First-principles data

| Compound | Space group | Case | Functional | Remark | Result | experiment |
|---|---|---|---|---|---|---|
| cubic CsPbCl$_{3}$ | - | biaxially strained by +0.5% in the (001) plane | GLLB-SC | - | calculated smallest valence-to-conduction band gap at the same k-point 3.589 eV | - |
| PdCoIn4 | P4/mmm | - | r²SCAN | - | ΔH$_{f}$ -0.18 eV/atom | - |
| NbRe$_{2}$S$_{4}$Se$_{2}$ | P3m1, #156 | - | LAK | - | electronic density of states near the Fermi level (within about 0.2 eV) 0.668 states/eV per atom | - |
| GeBrF$_{3}$ | Cmc2$_{1}$, #36 | pressurized to 3 GPa | LDA | doubtful | hole effective mass m$_{h}$* harmonically averaged over directions 1.538 m0 | - |
| Cd$_{2}$HgZn$_{2}$Te$_{5}$ | R3m, #160 | - | GGA-PBEsol | - | calculated bandgap 0.24 eV | - |
| Pb2ScBiO6 | Fm-3m | on the lattice of Pb2ScNbO6 | vdW-DF-cx | - | calculated bandgap 2.35 eV | - |
| Mn₃CoRuGe₃ | P6₃22, No. 182 | - | GGA-PBEsol | - | ΔH$_{f}$ -0.10 eV/atom | - |
| BaAuZn | Cmcm | - | PET-OMAD-S (machine-learned potential) | - | ΔH$_{f}$ -0.50 eV/atom | - |
| Fe$_{5}$Pt$_{4}$Ni | Pmmm, #47 | - | MACE-MPA-0 (machine-learned potential) | without LO-TO splitting | maximum zone-center phonon frequency (no LO-TO splitting) 225 cm^-1 | - |
| NaH2PO4 | Fdd2 | - | MACE-MPA-0 (machine-learned potential) | - | ΔH$_{f}$ -1.96 eV/atom | NaH2PO4 (P21/c): formation enthalpy -1536.8 kJ/mol (298 K) |
| Ca$_{6}$Si$_{2}$NF | Fm-3m, #225 | - | GGA-PBEsol | - | ΔH$_{f}$ -1.15 eV/atom | - |
| Rb2KAu3Sb2 | R-3m | on the lattice of Rb2KAg3Sb2 | HSE06 | - | calculated bandgap 1.72 eV | - |
| In$_{5}$GaAs$_{3}$Sb$_{3}$ | Pmm2, #25 | biaxially strained by +1.5% in the (100) plane | r²SCAN | - | lattice parameter a 4.383 Å; b 4.504 Å; lattice constant c 19.09 Å; density 5.438 g/cm^3; mean distance to the closest neighbouring atom 2.700 Å; distance from arsenic to the closest atom in its first coordination shell 2.568 Å | - |
| Ba$_{2}$CuInO$_{3}$S | P4/nmm, #129 | applied [110]–[001] shear of +4.5% | PET-OMAD-S (machine-learned potential) | - | stress in shear 1.945 GPa | - |
| RuNiCu | Imm2, #44 | - | PET-MAD-S 1.6 (machine-learned potential) | - | mean atomic volume 11.9 Å³ per atom | - |
| SbNi$_{8}$CuSn$_{2}$ | P3m1, #156 | - | GGA-PBEsol | - | ΔH$_{f}$ -0.13 eV/atom | - |
| RhCo$_{7}$ | P-6m2, #187 | biaxially strained by -1.2% in the (11-20) plane | r²SCAN | - | electronic density of states near the Fermi level (within about 0.2 eV) 0.762 states/eV per atom; spin polarisation near the Fermi level -62.10 %; largest local spin magnetic moment μ$_{spin}$ 1.920 μ_B; strain-induced change in total energy 3.376 meV/atom; average in-plane stress (tensile positive) -3.895 GPa | - |
| Ba6SiGeO2 | I-42m | +1.5% uniaxial strain along [110] | r²SCAN | - | avg. transverse strain ε$_{T}$ -0.340 % | - |
| Hf5Co4Ge | P4/mmm | - | r²SCAN | - | electronic density of states near the Fermi level (within about 0.2 eV) 0.488 states/eV per atom; spin polarisation near the Fermi level 19.59 %; largest local spin magnetic moment μ$_{spin}$ 1.276 μ_B | - |
| NbCr6Mo | P4/mmm | - | r²SCAN | - | lattice parameter a 4.148 Å; lattice constant c 5.876 Å; density 8.224 g/cm^3; mean distance to the closest neighbouring atom 2.535 Å; distance from molybdenum to the closest atom in its first coordination shell 2.529 Å; d$_{max}$ from Mo to its first coordination shell 2.529 Å | - |
| TiCo6Si5 | Cmmm | - | PBEsol+DMFT | - | largest long-lived d-shell local moment in the paramagnetic state 0.225 μ_B; maximum short-time (τ = 0) d-shell moment 1.583 μ_B; ratio of the quasiparticle effective mass to the band mass 1.398 | - |
| Ga$_{4}$AsSb$_{3}$ | I-42m, #121 | - | PET-OMat-S (machine-learned potential) | - | ΔH$_{f}$ -0.18 eV/atom | - |
| AgZnAlSe$_{3}$ | Cm, #8 | Cm chemical order, 57% hetero-pairs | r²SCAN | - | average electron effective mass 0.15 m0 | - |
| monoclinic wolframite-type CuWO$_{4}$ | P2/c, #13 | - | HSE06 | not the ground state | ΔH$_{f}$ -1.64 eV/atom | CuWO4 (P-1): formation enthalpy -1.9088 eV/atom (298 K) |